[DFT-HSE06] an Al vacancy near the interface of pseudomorphic Al0.25Ga0.75N on GaN(0001), 1.6 Å into the Al0.25Ga0.75N from interface 1, the Ga face, (0001), of GaN against Al0.25Ga0.75N, at a site bonded to 4 N (remark: one site in one model; the defect moves or rebonds away from this site; a broken-symmetry spin state; this method missed its lab check): effective correlation energy U (charge +2) = 0.02 eV, effective correlation energy U (charge +1) = -0.25 eV
[DFT-HSE06] a Ga vacancy near the interface of pseudomorphic Al0.5Ga0.5N on GaN(0001), 6.2 Å into the GaN from interface 1, the Ga face, (0001), of GaN against Al0.5Ga0.5N, at a site bonded to 4 N (remark: one site in one model; the defect moves or rebonds away from this site; this method missed its lab check): effective correlation energy U (charge +3) = 0.74 eV
[DFT-HSE06] interstitial Cl near the interface of amorphous SiO2 on amorphous InGaZnO4, 0.1 Å into the amorphous InGaZnO4 from interface 2, bonded to 1 O at charge +1, bonded to 1 In + 1 Si at charge -1 (remark: one site in one model; this method missed its lab check): effective correlation energy U (charge 0) = -1.00 eV
[DFT-r2SCAN] an O vacancy near the interface of SiO2 on Si(111), 2.5 Å into the amorphous SiO2 from interface 2, at a site bonded to 2 Si (remark: one site in one model; the carrier is trapped on other atoms nearby; its rebonding leaves an atom further out short of a bond; the defect moves or rebonds away from this site; the same calculation in HSE06 missed its lab check): effective correlation energy U (charge +1) = -2.66 eV
[HSE06+D3(BJ)] S on O's site near the interface of amorphous HfO2 on monolayer MoS2, 1.4 Å into the amorphous HfO2 from interface 2, at a site bonded to 3 Hf (remark: one site in one model; a nearby site is lower; a lower state of another sort isn't counted; includes a wider rearrangement of the stack; this method missed its lab check): effective correlation energy U (charge +2) = 2.39 eV
[DFT-HSE06] an In vacancy near the interface of HfO2 on In-terminated InAs(001), 1.0 Å into the InAs from interface 2, the lower cation-terminated (001) face of InAs against HfO2, at a site bonded to 2 As + 2 O (remark: one site in one model; the defect moves or rebonds away from this site; includes a wider rearrangement of the stack; this method missed its lab check): effective correlation energy U (charge -1) = 1.09 eV, effective correlation energy U (charge -2) = -1.22 eV
[TASK] In on Al's site near the interface of Al2O3 on As-terminated In0.5Ga0.5As(001), 0.2 Å into the amorphous Al2O3 from interface 1, the upper As-terminated (001) face of In0.5Ga0.5As against Al2O3, at a site bonded to 1 As + 4 O (remark: one site in one model; includes a wider rearrangement of the stack; not converged with the cell's size; the same calculation in HSE06 missed its lab check): effective correlation energy U (charge -1) = 0.21 eV
[HISS] Ga-site Al near the a-Al2O3/a-InGaZnO4 interface, 0.3 Å from interface 2 in a-InGaZnO4, coordinated by 5 O (remark: one site in one model; involves a charge at which the stack's own anions bond to each other; not converged with the cell's size; the same calculation in HSE06 missed its lab check): effective correlation energy U (charge +1) = -0.54 eV
[DFT-HSE06] interstitial C near the interface between nitrided SiO2 and the polar faces of 4H-SiC, 0.6 Å into the amorphous SiO2 from interface 2, the C face, (000-1), of 4H-SiC against nitrided SiO2, bonded to 1 N + 1 O + 1 Si at charge +2, bonded to 1 N + 1 O + 2 Si at charge -2 (remark: one site in one model; includes a wider rearrangement of the stack; its depth differs with its charge; this method missed its lab check): effective correlation energy U (charge +1) = -0.84 eV, effective correlation energy U (charge 0) = 3.55 eV
[HISS] V_O near the HfO2/InP(001) interface (In-terminated InP), 1.2 Å into the amorphous HfO2 from interface 1, the upper cation-terminated (001) face of InP against HfO2, at a site bonded to 2 Hf + 1 In (remark: one site in one model; a nearby site is lower; a lower state of another sort isn't counted; a lower structure may be missing; the same calculation in HSE06 missed its lab check): effective correlation energy U (charge +1) = -0.06 eV
[TASK] Hf-site Al near the a-HfO2/a-InGaZn4O7 interface, 1.0 Å from interface 1 in a-HfO2, coordinated by 5 O (remark: one site in one model; involves a charge at which the stack's own anions bond to each other; not converged with the cell's size; the same calculation in HSE06 missed its lab check): effective correlation energy U (charge 0) = -0.54 eV
[HISS] V_O near the Al2O3/Si(001) interface, lower Si(001) face, interface 2 with a-Al2O3, site 2.3 Å into the Al2O3, bonded to 3 Al (remark: one site in one model; includes a wider rearrangement of the stack; not converged with the cell's size; a lower structure may be missing; the same calculation in HSE06 missed its lab check): effective correlation energy U (charge +1) = 0.56 eV